DFT results

According to DFT (r2SCAN), CoNi2AuAl4 (R-3m) has an average Bader volume per Co atom of 18.7 Å3, an average Bader volume per Ni atom of 17.0 Å3, an average Bader volume per Au atom of 25.8 Å3 and an average Bader volume per Al atom of 6.0 Å3.